wurtzite-derived MgGeN2, (100) slab, 11.0 Å thin film / DFT-PBEsol / average nearest-neighbor distance: 1.867 Å / slab thickness d between the centres of the outermost atoms: 9.366 Å / shortest interatomic distance: 1.757 Å
HfTi2 in P-6m2, (11-20) slab, 11.6 Å thin film / PW91 (remark: doubtful: it includes the strain energy of another functional's geometry) / E_surf: 2.04 J/m²
TiNb2Mo2N5 in P3m1, neutral Nb vacancy (site 2 of 2), 40-atom cell, from the pure elements / DFT-PBE / formation enthalpy: 1.63 eV
YCo3B2 in P6/mmm / AM05 / electronic density of states near the Fermi level (within about 0.4 eV): 0.594 states/eV per atom
Zn2STe in P3m1 / HSE06@PBE / calculated band-gap energy: 1.12 eV [lab value: ZnS0.5Te0.5 (alloy): band gap = 2.36 eV]
ZrTiN in Cmmm, (010) slab, 11.5 Å thin film / DFT-PBE / work function: 3.32 eV
rutile VO2, (001) slab, 5.7 Å thin film / vdW-DF2 / electronic density of states near the Fermi level (within about 0.2 eV): 0.471 states/eV per atom / spin polarization near the Fermi level: 99.86 % / largest atomic spin magnetic moment: 1.113 μ_B
ordered MgBr0.5Cl1.5, two-dimensional crystal / HSE06@PBE / calculated band-gap energy: 4.89 eV
ordered Cs0.75Rb0.25Au in Im-3m / DFT-r2SCAN / ρ: 6.925 g/cm^3 / average nearest-neighbor distance: 3.673 Å / unit-cell parameter a: 8.481 Å / average distance between Cs and its 8 nearest neighbours: 3.673 Å / average distance between Rb and its 8 nearest neighbours: 3.673 Å
InGa3Te4 in P3m1, Cl substituting for Te (site 4 of 4), under +2% of biaxial strain in the (0001) plane, 6.25% Cl / HSE03 (remark: doubtful: the step to a band edge, which was taken from another method's bands, may not hold here) / calculated occupied-unoccupied gap: 0.000 eV
AlInO3 in R3c / DFT-PBE / arithmetic mean of the Voigt and Reuss shear moduli: 94.39 GPa / Young's modulus (Voigt–Reuss–Hill average): 238.4 GPa / elastic tensor component C11: 351.5 GPa / elastic tensor component C12: 142.8 GPa / elastic tensor component C13: 81.35 GPa
NiAgCu2 in I-4m2, (100) slab, 7.4 Å thin film / DFT (LDA) / work function: 4.96 eV
NbVO5 in Pmn21, (100) slab, 9.3 Å thin film / DFT-PBE / average nearest-neighbor distance: 1.745 Å / slab thickness d between the centres of the outermost atoms: 8.495 Å / shortest interatomic distance: 1.594 Å
Re3N in P-6m2, (11-20) slab, 5.6 Å thin film / rev-vdW-DF2 / electronic density of states near the Fermi level (within about 0.2 eV): 0.622 states/eV per atom
skippenite (Bi2Se2Te) in R-3m, two-dimensional crystal, 3L / r2SCAN+rVV10 / conduction band minimum below the vacuum level: 4.79 eV
pyrite-type RuS2 in Pa-3, (001) slab, 11.2 Å thin film / DFT-PBEsol / conduction band minimum below the vacuum level: 4.33 eV